Formula, System, Method, Remark, Vacuum level with the adsorbate relative to that of the adsorbate-free surface [eV]
clean (110) face of TiO2 in the rutile structure, "reacted acetic acid (split into C2H3O2 (on Ti) and H (on O)), coverage = 0.87/nm2", r²SCAN on r²SCAN+rVV10 geometries, other products may be lower, -0.93
β-Si3N4(0001) with 6.0 NH2 and 6.0 NH per nm², "adsorbed product of the step N-H* + NiCp2 → N-Ni(C5H5)* + CpH, coverage 0.67 per nm²", r²SCAN on r²SCAN+rVV10 geometries, the product may have lower forms, 0.87
amorphous HfO2 with 6.7 F per nm², "intact adsorbed HF, coverage 0.84 per nm²", r²SCAN on r²SCAN+rVV10 geometries, "one small patch, and a learned potential made the glass; the surface is metastable, as it has a lower form; at best metastable, as a reacted form is lower; a bond of the surface opens", 0.19
(-111)-oriented monoclinic ZrO2 after surface hydroxylation (4.5 × 10¹⁴ OH/cm² in bridging sites), "adsorbed product of the step O-H* + O-Zr(NMe2)3* → (O)2Zr(NMe2)2* + HNMe2 (earlier: Zr(NMe2)4 binds at O-H and loses NMe2 as HNMe2), coverage = 0.75/nm2", r²SCAN on r²SCAN+rVV10 geometries, the product may have lower forms, -0.09